First-principles data

GaN, N_i, charge 0, spin 1/2, about Cs symmetry, nucleus: Ga with 4 N at 1.88 to 1.94 Å, 1.88 Å from the atom with the most spin | PBEsol on HSE06 geometries | ⁶⁹Ga quadrupole coupling constant: 20.2 MHz | spin-up minus spin-down electron count in the atom's Voronoi cell: -0.001 electrons
beta-Ga2O3 [C2/m], As_O, charge +2, spin 1/2, on the O site with 3 Ga at a mean 1.91 Å, about C1 symmetry, nucleus: Ga with 5 O at 1.91 to 2.07 Å and 1 As at 2.48 Å, 2.48 Å from the atom with the most spin | r2SCAN on HSE06 geometries (remark: this charge is never the stable one) | ⁶⁹Ga quadrupole coupling constant: -11.3 MHz | spin-up minus spin-down electron count in the atom's Voronoi cell: 0.063 electrons
InGaZnO4 [P2/m], N_O–Si_Ga center, Ga and Zn ordered in rows, charge +1, spin 1/2, on the O site with 2 Ga and 2 Zn at a mean 2.03 Å, about C1 symmetry, nucleus: Ga with 4 O at 1.86 to 2.15 Å and 1 N at 1.99 Å, 1.99 Å from the atom with the most spin | hybrid DFT (HSE06) | ⁶⁹Ga quadrupole coupling constant: 12.5 MHz | electric field gradient asymmetry parameter: 0.22 | spin-up minus spin-down electron count in the atom's Voronoi cell: -0.008 electrons | atomic s spin population ρs (PAW sphere): -0.006 electrons | net p-electron spin within the atom's projector augmented-wave sphere: -0.009 electrons | integrated d spin density inside the atomic PAW sphere: 0.002 electrons